Simulation summary

compound & space group & case & theory & remark & surface energy σ [J/m²] \\
\hline
ZnAl3As3Se(230) slab & No. 31 & - & r2SCAN & - & 0.56 \\
chalcopyrite zinc silicon arsenide(102) slab & No. 122 & - & r2SCAN & - & 0.81 \\
InAsS3 & Pnma & (001) surface & r2SCAN+rVV10 & - & 0.15 \\
Sc2WC3(10-1) slab & No. 12 & - & r2SCAN & - & 1.39 \\
Na2Cd3SnO6 & P3112 & (11-23) surface & r2SCAN & may be polar & 0.88 \\
HfSnO4 & Pmc21 & (021) surface & r2SCAN & - & 1.04 \\
Zr3Ti5Re(-211) slab & No. 1 & - & r2SCAN & - & 2.01 \\
Si5C2N4(10-11) slab & No. 185 & - & r2SCAN & may be polar & 3.17 \\
ZrTi2B4C(01-18) slab & No. 166 & - & r2SCAN & - & 2.70 \\
Se9S & P3121 & (10-10) surface & r2SCAN+rVV10 & - & 0.18 \\
L12 Cu3Al(110) slab & No. 221 & - & r2SCAN & - & 1.73 \\
MgNi(111) slab & No. 221 & - & r2SCAN & - & 1.61 \\